DFT results

Crystal, Symmetry, System, Theory, Remark, Result
MgZn3Si4As8, P1, -, DFT (r2SCAN), without LO-TO splitting, top optical phonon 412 cm⁻¹
MgPb2SSe2, #164, -, DFT (r2SCAN), -, energy of formation -0.9 eV per atom
GaMoO4F, #129, at 4 GPa, hybrid DFT (HSE06), -, computed band gap 4.7 eV
Nb8Cr, #139, -, SevenNet-0 (machine-learned potential), -, volume 18 Å³ per atom